First-principles data

tetragonal Na2AgCl3 [I4/mmm], (110) surface plane, 11.1 Å film
functional: AM05
IP: 5.3 eV